Calculated properties

- CuAl2-type Ta$_{2}$Ni, (110) facet, without spin polarization: DFT (r2SCAN) γ$_{surf}$ 3.0 J/m^2
- Ti$_{8}$ON$_{7}$ in Fm$\bar{3}$m, (100) facet: DFT (r2SCAN) γ$_{surf}$ 1.5 J/m^2
- Y$_{2}$O$_{2}$(CN$_{2}$) in P6$_{3}$/mmc: DFT (r2SCAN) density 4.26 g cm⁻³, decomposition energy ΔE$_{d}$ (compound minus competing phases) -65 meV/atom, cohesive energy (E$_{coh}$) 6.84 eV atom⁻¹
- Ge$_{3}$Si in P$\bar{4}$m2: DFT (r2SCAN) cell volume per atom 22 A^3/atom
- Hf5TiC6 in C2/m: DFT (r2SCAN) total magnetic moment per atom 0.0 μB/atom
- LaBO3 in Pnma: hybrid DFT (HSE06) total magnetic moment per atom 0.0 μB/atom
- Sc2TeS2 in Immm: r2SCAN+rVV10 enthalpy of formation -1.9 eV atom⁻¹
- Ti$_{2}$ZnN MAX phase: DFT (PBEsol) density 5.70 g cm⁻³, decomposition energy ΔE$_{d}$ (compound minus competing phases) 42 meV/atom, electronic DOS g(E$_{F}$) 0.52 per eV per atom